Calculated properties

| formula | symmetry | method | mean atomic volume [A^3/atom] |
|---|---|---|---|
| monoclinic ScAgSCl2 | No. 11 | r2SCAN meta-GGA | 23.9 |
| hexagonal SnGeTeSe | No. 186 | r2SCAN meta-GGA | 29.9 |
| rhombohedral Mo12Mg4CuLi3Na12O48 | No. 148 | r2SCAN meta-GGA | 12.9 |
| TiNi3-type Pd3Th | - | r2SCAN meta-GGA | 18.5 |
| K2ZnSnO4 | I-4 | HSE06 hybrid DFT | 16.9 |
| triclinic Cu2(HCO3)(NO3)3 | No. 2 | r2SCAN+U+rVV10 | 10.8 |
| tetragonal HfY2Ca2CO2N2 | No. 139 | r2SCAN meta-GGA | 13.9 |
| orthorhombic Nb9Ru7O32 | No. 42 | r2SCAN meta-GGA | 11.3 |
| CrNbMo2O10 | P4/n | r2SCAN+U | 13.1 |
| hexagonal Pb3ZrSc2B4 | No. 187 | r2SCAN meta-GGA | 16.7 |
| hexagonal Al3MgY5 | No. 193 | r2SCAN meta-GGA | 25.8 |
| trigonal GaRh3MnSi | No. 156 | r2SCAN meta-GGA | 13.3 |
| cubic NdB3C3 | No. 223 | r2SCAN meta-GGA | 8.3 |
| monoclinic Ti11PtO24 | No. 8 | r2SCAN meta-GGA | 12.0 |
| rhombohedral FeGaO3 (gallium iron oxide) | No. 148 | HSE06 hybrid DFT | 9.9 |
| ScGeTe | P4/nmm | r2SCAN meta-GGA | 22.3 |